First-principles data

Co(CO)3(NO) adsorbed on bare Si(100), with buckled dimers (p(2×2)) (coverage 0.85 per nm², intact) was studied in r2SCAN+rVV10, where its largest change in Co-C bond length on adsorption equals 0.151 Å.